Calculated properties

An O atom (bonded to 2 In and 1 Ga; 3.59 Å from the defect) at an O vacancy (charge +2; the missing O was bonded to 1 In and 2 Ga; nearest metals Ga at 1.9 Å, Ga at 2.1 Å, In at 2.1 Å, In at 3.3 Å and Ga at 3.5 Å) in amorphous In-Ga-Zn oxide (In:Ga:Zn = 3:2:1) was studied in r2SCAN (remark: not checked against measurements; a learned potential made the glass; includes a lasting rearrangement of the glass; without the cell's charged background, about 0.2 eV higher per unit of positive charge; with the core hole its sign may differ), where its initial-state contribution to the O 1s binding energy shift from the average over O atoms in the defect-free film equals 0.13 eV and its defect-induced initial-state shift in the O 1s binding energy of the same atom equals 0.09 eV.
An O atom (bonded to 2 In and 2 Ga; 2.99 Å from the defect) at an O vacancy with one H 3.0 Å away (charge +1; as H on metal; the missing O was bonded to 2 In and 2 Ga; the metals nearest to the vacant site are In at 2.2 Å, Ga at 2.4 Å, Ga at 2.4 Å, In at 2.8 Å and Ga at 3.4 Å) in amorphous In-Ga oxide (In:Ga = 1:1) was studied in r2SCAN (remark: not checked against measurements; a learned potential made the glass; without the cell's charged background, about 0.2 eV higher per unit of positive charge; with the core hole its sign may differ), where its initial-state contribution to the O 1s binding energy shift from the average over O atoms in the defect-free film equals 0.17 eV and its defect-induced initial-state shift in the O 1s binding energy of the same atom equals -0.05 eV.
Within r2SCAN, an O atom (neighbours Ga at 1.87 Å (which has 5 O), Zn at 1.91 Å (4 O), In at 2.07 Å (6 O); 2.4 Å from the defect) at an O vacancy holding one H (charge +1; as H on metal; the missing O was bonded to 1 In and 2 Ga; nearest metals Ga at 1.9 Å, Ga at 2.2 Å, In at 2.8 Å, In at 3.4 Å and In at 3.5 Å) in amorphous In-Ga-Zn oxide (In:Ga:Zn = 3:1:1) (remark: not checked against measurements; a learned potential made the glass; without the cell's charged background, about 0.2 eV higher per unit of positive charge; with the core hole its sign may differ) is found to have an initial-state contribution to the O 1s binding energy shift from the average over O atoms in the defect-free film of -0.50 eV and a defect-induced initial-state shift in the O 1s binding energy of the same atom of 0.48 eV.
Within r2SCAN, an O atom (bonded to 1 Ga and 2 Zn; 2.68 Å from the defect) at interstitial H (charge -1; as a hydroxyl; nearest metals Zn at 2.2 Å, Zn at 2.5 Å, Ga at 2.5 Å, Ga at 2.7 Å and Ga at 2.7 Å) in amorphous Ga-Zn oxide (Ga:Zn = 2:1) (remark: not checked against measurements; a learned potential made the glass; the structure isn't a minimum in HSE06; metals trap two of the electrons; includes a lasting rearrangement of the glass; without the cell's charged background, about 0.2 eV higher per unit of positive charge; with the core hole its sign may differ) is found to have an initial-state contribution to the O 1s binding energy shift from the average over O atoms in the defect-free film of -0.34 eV and a defect-induced initial-state shift in the O 1s binding energy of the same atom of -0.19 eV.
Within r2SCAN, an O atom (bonded to 2 In and 1 Ga; 3.83 Å from the defect) at an O vacancy holding one H (charge -1; as H on metal; the missing O was bonded to 2 In and 2 Zn; nearest metals Zn at 2.0 Å, In at 2.0 Å, Zn at 2.2 Å, In at 2.4 Å and Zn at 3.1 Å) in amorphous 5:1:6 indium-gallium-zinc oxide (remark: not checked against measurements; a learned potential made the glass; it may ionize in a larger cell; metals trap two of the electrons, and in HSE06 such forms are almost never as stable as charge +1; without the cell's charged background, about 0.2 eV higher per unit of positive charge; with the core hole its sign may differ) is found to have an initial-state contribution to the O 1s binding energy shift from the average over O atoms in the defect-free film of 0.12 eV and a defect-induced initial-state shift in the O 1s binding energy of the same atom of 0.03 eV.